Calculated properties

amorphous In-Ga-Zn oxide (In:Ga:Zn = 2:3:1), Ga atom (bonded to 4 O; 3.78 Å from the defect) at interstitial H (charge -1; as H on metal; nearest metals In at 1.9 Å, In at 2.0 Å, Ga at 2.7 Å, In at 3.1 Å and Zn at 3.2 Å) | LAK on r2SCAN geometries (remark: such values missed their lab check; a learned potential made the glass; usually not the lowest form at this charge; includes a lasting rearrangement of the glass; the sign means little, as η is near 1) | quadrupole coupling C_Q of ⁷¹Ga -14.2 MHz